DFT results

crystal; symmetry; functional; result
Y5RhGa2; Pbam; r2SCAN; "unscreened plasma energy of free electrons 2.06 eV; least unscreened plasma energy over polarisations 1.91 eV; lowest plasmon 12.93 eV; plasmonic quality −ε1/ε2 at 633 nm 0.11; sunlight absorbed by an opaque piece 45 %; daylight through a 10 nm film 30 %"
CoNiZn2; P4/mmm; r2SCAN; "electrons per atom (filled shells, Co 3d) 8.0; band centre from the Fermi level (filled shells, Co 3d) -1.83 eV; electrons per atom (filled shells, Ni 3d) 9.1; band centre from the Fermi level (filled shells, Ni 3d) -1.61 eV; electrons per atom (filled shells, Zn 3d) 10; band centre from the Fermi level (filled shells, Zn 3d) -7.24 eV"
RbGdMnS3; Cmcm; r2SCAN+rVV10; "band centre from the valence band top (filled shells, Mn 3d) -2.43 eV; electrons per atom (filled shells, S 3p) 4.9; band centre from the valence band top (filled shells, S 3p) -2.26 eV"
LaNpN2Te; Cmcm; r2SCAN; "hole mass (along b) 1.5 m_e; hole mass (along c) 2.2 m_e; hole mass (along a) 2.4 m_e"